[r2SCAN] tetragonal InPt2U2 (P4/mbm) (remark: not the ground state): density of states within about 0.2 eV of the Fermi energy = 1.252 states/eV per atom, degree of spin polarisation around E_F = 42.09 %, largest on-site spin moment = 2.159 μ_B
[HSE06] GaZnMg4, (110)-oriented film, thickness ≈ 12 Å (remark: doubtful): density of states within about 0.2 eV of the Fermi energy = 0.380 states/eV per atom